First-principles data

Ba2Mn2OSe2F2 (100) [I4/mmm, tetragonal], film thickness 4.2 Å
functional: revTPSS
ionization potential (IP): 4.11 eV

chalcopyrite-type zinc tin antimonide
functional: LDA
computed energy gap: 0.00 eV
observed: band gap = 0.4 eV (chalcopyrite)

SnBiSbTe4 [R3m, rhombohedral], freestanding sheet, 2-layer
functional: LDA
remark: doubtful
ionization potential (IP): 4.96 eV

CoAl4 (001) [I4/m, tetragonal], film thickness 3.8 Å
functional: PBEsol
vacuum work function: 4.02 eV

SnGe3 [R3m, rhombohedral], As_Ge (next to 1 Ge and 3 Sn), 1 of 21 replaced
functional: PBEsol
remark: doubtful
DOS within ~0.4 eV of E_F: 0.142 states/eV per atom

TlAlPAs [Pm], (010) surface, 18.7 Å film
functional: LDA
ionization potential (IP): 5.15 eV

boron nitride (BN) [F-43m, cubic], C_N, 1 of 27 replaced
functional: PBEsol
lattice parameter along the a axis: 3.614 Å
average of the 4 shortest interatomic distances from the doping site: 1.575 Å
lattice volume change on a per-atom basis: 0.545 %

Li2BiNbO6 [R3]
functional: HSE06
computed energy gap: 2.85 eV

antiperovskite MgCNi3, P_C, 1 of 8 replaced
functional: PBEsol
energy of substitution: -0.72 eV

TiCo2Al2 (110) [I4mm, tetragonal], film thickness 6.0 Å
functional: PBEsol
DOS within ~0.2 eV of E_F: 0.972 states/eV per atom

Na5ReO6 [C2/m, monoclinic], Mg_Na (site 1 of 3), Mg doping level: 20%
functional: PBE
remark: doubtful
maximum local spin moment: 0.780 Bohr magnetons

GaIn3As4 (11-20) [R3m, rhombohedral], film thickness 10.8 Å
functional: HSE06+D3(BJ)-ATM
ionization potential (IP): 5.27 eV